{"compound": "LiNiO2", "space_group": "C2/c", "method": "r2SCAN+U", "magnetic moment [μB/atom]": 0.00}
{"compound": "orthorhombic RbNaCdO2", "space_group": "Pnma", "method": "DFT-HSE06", "calculated band gap [eV]": 2.65}
{"compound": "tetragonal In2Se2S", "space_group": "I41md", "method": "HSEsol", "calculated least direct gap [eV]": 2.30, "density [g/cm³]": 4.23, "energy above competing phases [meV/atom]": 51}
{"compound": "cubic lithium zinc antimonide (LiZnSb)", "space_group": "F-43m", "method": "DFT-r2SCAN", "volume [Å³/atom]": 21.3}